First-principles data

With transition-state theory on rev-vdW-DF2//r²SCAN+rVV10, we obtain for the reaction [C4H7O]* + Mo(PhEt)2 → [C4H7O]Mo(PhEt)* + PhEt (Mo(PhEt)2 = bis(ethylbenzene)molybdenum) at a full inhibitor layer of butanal (bound by butanal → C4H7O* + ½ H2; 4.0 per nm²), less one molecule per cell, on pristine W(110) (A = 1.48 nm², P = 10 Pa) (remark: not checked against measurements; from a constrained structure, not a true saddle; the true top may be higher; with estimated vibrations) a log₁₀ of the net reaction rate per surface site (s⁻¹) at 150 °C, side reactions ignored of -11.6, a log₁₀ of the net reaction rate per surface site (s⁻¹) at 250 °C, side reactions ignored of -10.0 and a log₁₀ of the net reaction rate per surface site (s⁻¹) at 350 °C, side reactions ignored of -8.8.

Calculations on the reaction O-H* + Hf(MeCp)2Me(OMe) → O-Hf(MeCp)2(OMe)* + CH4 (Hf(MeCp)2Me(OMe) = methoxo(methyl)bis(methylcyclopentadienyl)hafnium) at a full inhibitor layer of butylphosphonic acid (bound by BuPO3H2 + OH* → PC4H10O3* + H2O; 3.4 per nm²) on amorphous SiO2 with 4.1 OH per nm² (1.45 nm² cell, gas at 10 Pa) with transition-state theory on HSE06-D3(BJ)//r²SCAN+rVV10 (remark: not checked against measurements; from a constrained structure, not a true saddle; one patch of a glass that a learned potential made; the final products' energy is unknown; the slab has a lower form; with estimated vibrations) yield a log₁₀ of the net reaction rate per surface site (s⁻¹) at 150 °C, side reactions ignored of -51.1, a log₁₀ of the net reaction rate per surface site (s⁻¹) at 250 °C, side reactions ignored of -42.1 and a log₁₀ of the net reaction rate per surface site (s⁻¹) at 350 °C, side reactions ignored of -35.9.

Calculations on the reaction [C4H9S]* + WCl5 → Cl* + [C4H9S]WCl4 at a full inhibitor layer of butanethiol (bound by BuSH → C4H9S* + ½ H2; 5.6 per nm²) on TiN(100) (clean surface) (A = 1.78 nm², P = 10 Pa) with transition-state theory on rev-vdW-DF2//r²SCAN+rVV10 (remark: not checked against measurements; from a constrained structure, not a true saddle; in the adsorbed product the ligand only bridges to the surface; other bonds change too; the reference layer relaxed to a lower form; the top may be a constrained point on the way into the layer; with estimated vibrations) yield a log₁₀ of the net reaction rate per surface site (s⁻¹) at 250 °C, side reactions ignored of -25.0, a log₁₀ of the net reaction rate per surface site (s⁻¹) at 400 °C, side reactions ignored of -19.6 and a log₁₀ of the net reaction rate per surface site (s⁻¹) at 550 °C, side reactions ignored of -16.2.

With transition-state theory on rev-vdW-DF2//r²SCAN+rVV10, we obtain for the reaction O-H* + Hf(NMe2)4 → O-Hf(NMe2)3* + HNMe2 (Hf(NMe2)4 = tetrakis(dimethylamido)hafnium) at a full inhibitor layer of trimethoxy(propyl)silane (bound by Si(nPr)(OMe)3 + H* → SiC5H13O2* + CH4O; 2.5 per nm²) on amorphous HfO2 with 6.7 OH per nm² (1.19 nm² cell, gas at 10 Pa) (remark: not checked against measurements; an unconfirmed saddle; one patch of a glass that a learned potential made; with estimated vibrations) a log₁₀ of the net reaction rate per surface site (s⁻¹) at 150 °C, side reactions ignored of -32.4, a log₁₀ of the net reaction rate per surface site (s⁻¹) at 250 °C, side reactions ignored of -27.2 and a log₁₀ of the net reaction rate per surface site (s⁻¹) at 350 °C, side reactions ignored of -23.7.